formula & symmetry & system & functional & remark & Ni-rich equilibrium activation enthalpy of diffusion via V_Al, with its most stable site as the zero of energy [eV] & activation energy for Al-vacancy-mediated diffusion at equilibrium under Al-rich conditions, referenced to the most stable site [eV] \\
\hline
Ni$_2$Al$_3$ & P$\bar{3}$m1, No. 164 & antimony impurity atoms dissolved, rich limits set by the pure elements or spontaneous vacancies, ignoring other compounds & PBEsol on r2SCAN geometries & the same calculation in r2SCAN missed its lab check; this route is in doubt & 2.58 & 3.62 \\